Within HSE06 on r2SCAN+rVV10 geometries, a bilayer of H-MoSTe (S-Mo-Te from the bottom) on MoSe2 in AbA BaB stacking (sites lettered from the bottom, anions in capitals, strained to a common lattice) (remark: not checked against measurements) is found to have a zone-center VBM energy with the top-side vacuum level set to zero of -4.031 eV, a contribution of layer 1 from the bottom to the valence band maximum of 60 %, a contribution of layer 2 from the bottom to the valence band maximum of 40 %, a CBM at 0.56 of Γ→K vs. vacuum (top surface) of -3.133 eV, a layer 1 contribution to the CBM (layers counted from the bottom) of 2 % and a layer 2 contribution to the CBM (layers counted from the bottom) of 98 %.
Within PBEsol, Sb substituting for Si at the Σ9 (221)[1-10] symmetric tilt grain boundary in fluorite CoSi2 (one solute atom per 1.27 nm²) (remark: not checked against measurements) is found to have an E_seg at the most stable segregation site, relative to a substitutional site in bulk CoSi₂ (negative if bound) of -0.63 eV.
Within scalar-relativistic r2SCAN, the H + In system (two neutral atoms in free space) (energetically lowest electronic state obtained) is found to have a HOMO level at 1.2 Å separation of -4.34 eV, a HOMO level at 1.3 Å separation of -4.49 eV and a HOMO level at 1.4 Å separation of -4.62 eV.
Within r2SCAN-D4//ωB97X-D3(BJ), the gas-phase dissociative electron attachment e⁻ + InMe2(OMe) → InMe2⁻ + OCH3 (remark: not checked against measurements) is found to have a thermochemical threshold at 0 K of 1.99 eV.
Within r2SCAN-D4//ωB97X-D3(BJ), gaseous AlCl2(NiPr2) (name: dichloro(diisopropylamido)aluminium) (remark: not checked against measurements) is found to have an IE_ad of 7.56 eV, an adiabatic electron affinity EA_ad of 0.83 eV and an E(neutral) − E(anion) at the anion's equilibrium geometry of 1.96 eV.
Within B2GP-PLYP-D3(BJ)//ωB97X-D3(BJ), gaseous NiCl2(SMe2) (name: dichloro(dimethyl sulfide)nickel) (remark: not checked against measurements) is found to have a vertical IE of 9.63 eV, a vertical EA of 2.57 eV, an adiabatic electron affinity EA_ad of 2.67 eV and an E(neutral) − E(anion) at the anion's equilibrium geometry of 2.81 eV.
Within PBEsol, cubic zinc-blende AlN with 16.7% of the cations substituted by Mg and 16.7% by Zr (cell and ions relaxed to zero stress, single Al₃₂Mg₈Zr₈N₄₈ SQS cell) (remark: the same calculation in HSE06 missed its lab check) is found to have a calculated Eg (counting any defect levels) of 2.07 eV.
aluminum and niobium co-doped Hf₀.₅Zr₀.₅O₂, monoclinic P21/c polymorph, 12.5% and 12.5% of cation sites respectively (cell and ions relaxed to zero stress, single Hf₁₂Zr₁₂Al₄Nb₄O₆₄ SQS cell) was studied in r2SCAN (remark: not checked against measurements), where its ε∞ (mean) equals 4.75.
Within HSE06, As_O in beta-Ga₂O₃ (C2/m, #12) (on O bonded to 3 Ga at 1.91 Å on average, magnetization 0 μB per cell at charge +1 and 1 μB per cell at charge 0, not the lowest-energy form at charge +1) (remark: a lower electronic state was found; one charge is never the lowest (negative U); one vibration describes it poorly; the host also self-traps holes; from an extrapolated curve; such barriers missed their lab check, and real ones can be far lower) is found to have a hole capture barrier from Marcus theory (initial charge state 0) of 0.14 eV.
Within HSE06 on r2SCAN geometries, a Ga atom (bonded to 5 O at 1.85 to 2.07 Å) (the higher in coupling of 2 such) in amorphous oxide of In and Ga in the atomic ratio 1:5 (quenched structure 1, no defects) (remark: such values missed their lab check; a learned potential made the glass) is found to have a C_Q (e²qQ/h) of ⁷¹Ga of -22.2 MHz.
Al interstitial in a-SiOCN with 11% H (defect charge 0, ensemble average over cells) was studied in r2SCAN (remark: the glass is a bond-switching model), where its Bader charge of aluminum (Al) at the beginning of the diffusion hop equals 1.73 e, its net magnetic moment (spin) before the hop equals 1 Bohr magnetons, its d_min(Al–X), X = any atom, migration initial state equals 1.63 angstrom and its E_strain of the glass (initial state of migration) equals 7.54 eV.
a single Mo atom inserted into an organosilicate glass network (SiCOH) with a 2:3 ratio of methyl groups to Si atoms (ground-state site in each structural model, averaged over models) was studied in DD-PBE0 on r2SCAN geometries (remark: not checked against measurements; the glass is a bond-switching model), where its (1+/2+) level relative to the valence band maximum equals 4.47 eV and its (0/1+) level relative to the valence band maximum equals 6.01 eV.
Within transition-state theory on rev-vdW-DF2//r2SCAN+rVV10, the reaction OH* + aniline → NHPh* + H2O on GaN(0001), with OH on three in four of the top Ga atoms and H2O on the rest (1.05 nm² cell, gas at 10 Pa) (remark: this method missed its lab check on sticking probabilities; other bonds change too; the polar slab has an unscreened field; the slab has a lower form) is found to have a common logarithm of the net per-site reaction rate in s⁻¹ at 150 °C, competition from other reactions ignored of -9.2, a common logarithm of the net per-site reaction rate in s⁻¹ at 250 °C, competition from other reactions ignored of -8.1, a common logarithm of the net per-site reaction rate in s⁻¹ at 350 °C, competition from other reactions ignored of -7.3 and a common logarithm of the net per-site reaction rate in s⁻¹ at 450 °C, competition from other reactions ignored of -6.7.
Within r2SCAN+rVV10, the reaction O-Hf(C5H5)(NMe2)2* + O3 → O-Hf(C5H5)(NMe2)(NMeCH2-OOOH)* (oxidant's insertion; following O-H* + HfCp(NMe2)3 → O-Hf(C5H5)(NMe2)2* + HNMe2; the grafted Hf is bonded to one O of the surface) on OH-terminated α-cristobalite SiO₂(101), 4.9 single SiOH/nm² (1.63 nm² simulation cell) (remark: not checked against measurements; a barrierless path may exist; a higher saddle may lie on the way; a lower path may exist; an electron probably moves on adsorption; one determinant describes ozone poorly; the surface has already gained unpaired spins) is found to have an Ea from the adsorbed state of 0.50 eV and an overall activation energy, largest rise from any state to a later one of 0.50 eV.
Within optB88-vdW//rev-vdW-DF2, the reaction Mo(NH3)* → Mo(NH2)* + H* on Mo/N-terminated β-Mo2N(001) (remark: this method puts whole depositions too far uphill) is found to have a reaction energy with each species adsorbed separately of -0.53 eV.
the dissociation of WCl₂Br₃ into WCl₂Br₂ and Br in the gas phase was studied in ωB97M-V//ωB97X-D3(BJ) (remark: not checked against measurements), where its 0 K bond dissociation energy equals 1.86 eV.